| Compound | Symmetry | System | Theory | Remark | Result |
|---|---|---|---|---|---|
| the reaction AlH2(N(CH3)2)* → AlH(N(CH3)2)* + H* on W(110) | - | - | harmonic transition-state theory on RPBE//rev-vdW-DF2 | - | log10 of the rate constant of the forward reaction in s⁻¹ at 200 °C 12.5; log10 of the rate constant of the forward reaction in s⁻¹ at 300 °C 12.6; log10 of the rate constant of the forward reaction in s⁻¹ at 400 °C 12.7; lg(k_rev/s⁻¹) at 300 °C, site-normalised, unit coverages 10.8; log10 of the reactive sticking coefficient at 300 °C 0.0 |
| LiCu2Ge | Fm-3m | - | PBEsol + Boltzmann transport with electron-phonon scattering | the same calculation in r2SCAN missed its lab check | phonon-limited electrical resistivity at 295 K 6.64 micro-ohm cm; electron mean free path at 295 K, ρλ/ρ_ph 13.9 nm |
| amorphous Ga-Zn oxide (Ga:Zn = 1:5) | - | Zn atom (bonded to 4 O; 3.53 Å from the defect) at an O vacancy holding one H (charge +1; as H on metal; the missing O was bonded to 4 Zn; nearest metals Zn at 1.8 Å, Zn at 1.9 Å, Zn at 1.9 Å, Zn at 2.7 Å and Ga at 3.8 Å) | LAK on r2SCAN geometries | such values missed their lab check; a learned potential made the glass | ⁶⁷Zn NQCC (C_Q) -16.2 MHz |
| HF-aided reaction of Si(NH2)2F-NHSiH3 (SiN cluster model) with liquid water to break the Si-N bond | - | 3 further explicit waters, etchant at 1 mol/L, associative path | ωB97M-V/C-PCM//B3LYP-D4 | this method missed its lab check; ωB97M-V's Si-N barriers are far below those from measured etch rates | Gibbs energy of activation at 25 °C taken as the largest increase from the reactants or any preceding minimum 42.0 kJ/mol; log10 of the per-bond transition state theory rate in s⁻¹ at 25 °C in 1 M etchant 5.4 |
| H incorporated interstitially just under the mixed Al–Ir termination of IrAl(110) | - | the most weakly bound atom of an adsorbed layer of 9.8 H atoms/nm² (5 per cell), with the others left on the surface, most stable site 2.15 to 4.3 Å deep | r2SCAN+rVV10 on rescaled rev-vdW-DF2 geometries | the same calculation in rev-vdW-DF2 missed its lab check on pure metals | E − E(H on surface) 1.93 eV |
| Si–O bond scission by HF2⁻(aq) in the As-doped oxide cluster model SiF3-OAs(OH)2 | - | 3 further explicit waters, etchant at 1 mol/L, associative path | ωB97M-V/SMD//B3LYP-D4 | this method missed its lab check | electronic energy change from the isolated reactants to the product complex -135.9 kJ/mol |
| gas-phase reaction HfI4 + Si(NH2)4 → Hf(NH2)I3 + SiI(NH2)3 | - | second reactant: a molecular model of an amino group; surface modeled: silicon nitride | transition-state theory with Eckart tunneling on PBE0-D3(BJ)//ωB97X-D3(BJ) | not checked against measurements; the pair has a much lower bound form, so the molecule may stay on the site instead; another of the model's groups binds in the highest saddle, which may lie too low; overstated, as the saddle lies below the reactants; the pair may be trapped as a complex | log10 rate constant (cm3 molecule-1 s-1, 100 °C, high-P limit) -11.1; log10 rate constant (cm3 molecule-1 s-1, 200 °C, high-P limit) -10.2; log10 rate constant (cm3 molecule-1 s-1, 300 °C, high-P limit) -10.8; log10 rate constant (cm3 molecule-1 s-1, 400 °C, high-P limit) -11.5 |
| HBr precursor or reactant on an unpassivated monoclinic HfO2(-111) surface | - | coverage 0.76 per nm², intact | r2SCAN+rVV10 | not checked against measurements; at best metastable, as a reacted form is lower in r2SCAN+rVV10 | adsorption energy (negative if bound) -0.50 eV |
| IrF5 + F⁻ channel of DEA to gaseous IrF6 | - | - | r2SCAN-D4//ωB97X-D3(BJ) | not checked against measurements; includes a large, rough spin-orbit shift | thermochemical reaction threshold ΔE(0 K) 0.38 eV |
| t-phase HfO2 (P42/nmc) with 6.25% Mg (cation-site basis) and 3.12% compensating O vacancies (O-site basis) | - | clamped to the polar phase's (111) plane at +2% biaxial strain, in its own lowest orientation, one quasi-random Hf30Mg2O62 cell | HSE06 on r2SCAN+rVV10 geometries | not checked against measurements; the tetragonal cell is distorted, and is tetragonal only on average | calculated energy band gap (counting any defect levels) 5.84 eV |
| Si nitride Si-N bond cleavage by F⁻ (Si(NH2)3-NHSi(OH)3 cluster, water as solvent) | - | 3 further explicit waters, etchant at 1 mol/L, associative path | ωB97M-V/SMD//B3LYP-D4 | this method missed its lab check; the change with temperature is unreliable; ωB97M-V's Si-N barriers are far below those from measured etch rates | Gibbs energy of activation at 80 °C taken as the largest increase from the reactants or any preceding minimum 62.1 kJ/mol; log10 of the per-bond transition state theory rate in s⁻¹ at 80 °C in 1 M etchant 3.7 |
| amorphous In2O3 | - | In atom (bonded to 5 O at 2.05 to 2.22 Å), defect-free, quenched sample 2 | LAK on r2SCAN geometries | such values missed their lab check, which had only other elements; a learned potential made the glass | ¹¹⁵In NMR quadrupolar coupling parameter C_Q 339 MHz |
| clean Mo(110) | - | MoO2Cl2 adsorbed on a full inhibitor layer of trichloro(propyl)silane (bound by Si(nPr)Cl3 → SiC3H7* + 3 Cl*; 2.0 per nm²), 1.54 nm² cell, gas at 10 Pa | transition-state theory on r2SCAN+rVV10 | not checked against measurements; it binds more strongly between the inhibitors; rates may be too high at low temperature; with estimated vibrations | log10 of the equilibrium fractional coverage by the intact molecule at 400 °C, ignoring reactions -8.8 |
| first transition state in the aqueous cleavage of the Sn-O bond of Sn(OH)3-OZn(OH)(H2O)2 (a cluster model of an oxide of In, Ga, Zn or Sn, such as IGZO or ITO) by HF | - | 3 further explicit waters, etchant at 1 mol/L, a path on which the metal first binds the new group; at this point: Sn-F forms | ωB97M-V/SMD//B3LYP-D4 | - | Wiberg bond index of the Sn–O bond to the leaving group 0.47; q_IAO(central Sn) 1.95 e; net atomic charge of the leaving O from IAO population analysis -0.99 e; Wiberg bond index (WBI) for the incipient Sn–F bond 0.07 |
| AlN | - | chlorine replacing nitrogen, charge +1, spin 1/2, about Cs symmetry, nucleus: N with 4 Al at 1.85 to 1.93 Å, 1.85 Å from the atom with the most spin, mean of 2 alike | DD-PBE0 on HSE06 geometries | - | a_iso(¹⁴N) 32.9 MHz; dipolar hyperfine coupling T of ¹⁴N (A∥ = A_iso + 2T) 2.35 MHz; ¹⁴N nuclear quadrupole coupling constant -0.23 MHz; site spin magnetisation (Voronoi-cell integration) 0.057 electrons |
| amorphous WO3 with 4.1 OH per nm² (a model of tungsten's native oxide) | - | reaction O-H* + HfCp(NMe2)3 → O-Hf(C5H5)(NMe2)2* + HNMe2 (HfCp(NMe2)3 = (cyclopentadienyl)tris(dimethylamido)hafnium), 1.46 nm² cell, gas at 10 Pa | transition-state theory on r2SCAN+rVV10 | this method missed its lab check on sticking probabilities; an upper limit; no saddle was found; one patch of a glass that a learned potential made | log10 of the net turnover frequency in s⁻¹ at 150 °C, neglecting competing reactions 4.1; log10 of the net turnover frequency in s⁻¹ at 250 °C, neglecting competing reactions 4.1; log10 of the net turnover frequency in s⁻¹ at 350 °C, neglecting competing reactions 4.0; log10 of the net turnover frequency in s⁻¹ at 450 °C, neglecting competing reactions 4.0 |
| gas-phase reaction NH3 + Si(OH)(OSiH3)3 → H2O + Si(NH2)(OSiH3)3 | - | second reactant: a molecular model of a lone silanol; surface modeled: silica | CCSD(T)//ωB97X-D3(BJ) | not checked against measurements | enthalpy of activation at 298 K (singlet pathway, from separated reactants) 135.7 kJ/mol |
| Si(100)-(2×1), with one Cl on each dimer atom | - | etch step (*Si)SiCl3 + Cl(g) → *Si• + SiCl4(g) (Cl• breaking the last Si-Si back bond; once the site has reacted with 2 Cl2; Ge in place of one of the site's Si neighbours), 1.18 nm² cell | r2SCAN+rVV10 | includes the strain of a crowded layer | change in zero-point energy from the adsorbed state to the transition state -0.01 eV |
| free pair of neutral chromium and hafnium atoms | - | lowest electronic state found, positive if the Hf end is positive | scalar-relativistic r2SCAN | - | μ at 0.3 Å separation -0.45 D; μ at 0.35 Å separation 1.62 D; μ at 0.4 Å separation 1.36 D; μ at 0.45 Å separation -1.92 D; μ at 0.5 Å separation -3.64 D; μ at 0.6 Å separation -4.17 D |
| wurtzite GaN | P63mc | Mn on Ga's site, charge -1, 5 unpaired electrons, no free-carrier scattering, 1e20 defects/cm³ | r2SCAN + T-matrix and Boltzmann transport | this method missed its lab check on dopants that give free carriers; leaves out scattering by the defect's spin or reorientation | average defect scattering rate of 1 THz phonons from mass contrast alone 0.0020 ns⁻¹; average defect scattering rate of 1.5 THz phonons from mass contrast alone 0.010 ns⁻¹; average defect scattering rate of 2 THz phonons from mass contrast alone 0.034 ns⁻¹; average defect scattering rate of 3 THz phonons from mass contrast alone 0.20 ns⁻¹; average defect scattering rate of 4 THz phonons from mass contrast alone 0.96 ns⁻¹; average defect scattering rate of 6 THz phonons from mass contrast alone 7.0 ns⁻¹ |
| InGaZnO4 (amorphous, low density, 5.24 g/cm³) | - | Zn atom (bonded to 5 O; 3.95 Å from the defect) at an O vacancy holding one H (charge -1; as H on metal; the missing O was bonded to 2 In, 1 Ga and 1 Zn; nearest metals Zn at 1.8 Å, Ga at 1.9 Å, In at 2.0 Å, In at 2.6 Å and In at 3.8 Å) | r2SCAN | not checked against measurements; a learned potential made the glass; it may ionize in a larger cell; metals trap two of the electrons, and in HSE06 such forms are almost never as stable as charge +1; without the cell's charged background, about 0.2 eV higher per unit of positive charge; with the core hole its sign may differ | initial-state Zn 1s binding energy relative to the average for zinc in the defect-free film -0.39 eV; initial-state ΔBE(Zn 1s) vs. the same atom without the defect -0.06 eV |
| tetragonal (P42/nmc) Hf0.5Zr0.5O2 with Y on 9.38% of the cation sites and P on 9.38% of the cation sites | - | stress-free, one quasi-random Hf13Zr13Y3P3O64 cell | r2SCAN+rVV10 | this method missed its lab check; the tetragonal cell is distorted, and is tetragonal only on average | average clamped static dielectric constant 31.7; lowest principal static dielectric constant at constant strain 23.0; intermediate principal low-frequency dielectric constant at constant strain, ionic plus electronic 29.9; highest principal component of the static clamped-strain permittivity 42.4 |
| Si3≡Si• dangling bond near the Si2N2O/Si(001) interface | - | 1.0 Å into the Si from interface 2, total charge 0, reaction: Si• + HF → Si-F + H | HISS | one path at one site in one model; a route with other bond changes is lower; the released atom ends up bonded, not free; an end point may not be fully relaxed; not checked against measurements | forward activation energy 1.19 eV; energy of the transition state relative to the final state 1.75 eV |
| β-Si3N4(0001) with 6.0 NH2 and 6.0 NH per nm² | - | etch step F2(g) → 2 F (near the surface, with no covalent bond to it), with none of the surface's bonds parted (the first reaction of F2 near the Si-N back bond of (*N)2SiF2; once the site has reacted with 1 HF; the site also has a dative bond to *NH2), 1.50 nm² cell | HSE06-D3(BJ)//r2SCAN+rVV10 | not checked against measurements; its electronic state is in doubt | ΔE from the separated reactants to the product -0.62 eV |
| dissociation of CH3OH* into CH2OH* and H* on N-terminated ε-TaN(10-11) | - | - | r2SCAN+rVV10//rev-vdW-DF2 | the same calculation in rev-vdW-DF2 missed its lab check | transition-state energy relative to the adsorbed reactant 0.81 eV; energy of the activated complex relative to the reactant in the gas phase -0.85 eV |
| clean Co(0001) | - | C atom (in C4H10Al; bonded to 3 H and C; one of 2 alike) of reacted AlEt3 (split into C4H10Al (on Co) and C2H5 (on Co)), coverage 1.19 per nm² | r2SCAN ΔSCF on r2SCAN+rVV10 geometries | its lab check passed, but had no case like this; other products may be lower | C 1s core-level binding energy relative to E_F (calibrated against one experimental peak) 284.29 eV |
| Ti3P-type Nb3Si | P42/n, tetragonal | - | RPBE//rev-vdW-DF2 | - | heat of formation at 298 K from harmonic phonons -0.442 eV per atom |
| glassy Ga2O3 | - | O atom (neighbours Ga at 1.84 Å (which has 4 O), Ga at 1.90 Å (5 O), Ga at 1.91 Å (3 O); 3.06 Å from the defect) at an O vacancy (charge 0; the missing O was bonded to 3 Ga; nearest metals Ga at 1.5 Å, Ga at 1.7 Å, Ga at 2.2 Å, Ga at 3.3 Å and Ga at 3.5 Å) | LAK on r2SCAN geometries | such values missed their lab check; a learned potential made the glass | ¹⁷O quadrupolar coupling constant C_Q 5.20 MHz; asymmetry η_Q of the quadrupole coupling tensor 0.20 |
| rhombohedral ScI3 | R-3, rhombohedral | - | rev-vdW-DF2 | not checked against measurements | Gibbs free energy of formation at 200 °C from solid Sc and I2 gas at 1 bar (harmonic approximation) -1.284 eV per atom; Gibbs free energy of formation at 300 °C from solid Sc and I2 gas at 1 bar (harmonic approximation) -1.226 eV per atom; Gibbs free energy of formation at 400 °C from solid Sc and I2 gas at 1 bar (harmonic approximation) -1.169 eV per atom |
| gaseous O2CH | - | name: the neutral radical of the formato ligand | binary-encounter-Bethe (BEB) theory on Hartree-Fock orbitals with an ωB97M-V threshold | not checked against measurements; its ionization threshold is unsure | σ_ion (total, electron impact, 100 eV) 4.33 Å²; σ_ion (total, electron impact, 200 eV) 3.81 Å²; σ_ion (total, electron impact, 500 eV) 2.42 Å²; σ_ion (total, electron impact, 1000 eV) 1.52 Å² |
| interstitial H near the interface of amorphous ZrO2 on amorphous Al2O3 | - | 0.6 Å into the amorphous Al2O3 from interface 1, bonded to 1 O at charge +1, bonded to 1 Al + 1 Zr at charge -1 | HSE06 | one site in one model; this method missed its lab check; includes rebonding | total mass-weighted displacement, +1/-1 7.0 amu^½ Å |
| one added water molecule (whole or as two hydroxyls) in amorphous In-Ga oxide (In:Ga = 1:2) | - | at a site beside a void where it rests at charge 0 as two hydroxyls, with O bonded to Ga at 1.85 Å, Ga at 2.02 Å, and O bonded to Ga at 1.84 Å, Ga at 1.87 Å, Fermi level at the conduction band minimum, against water vapour | HSE06 (relaxed in HSE06) | a learned potential made the glass; not checked against measurements, and a related check on crystals missed; without dispersion; one site in one model | defect formation energy E^f[X^q] for q = 0 -1.55 eV |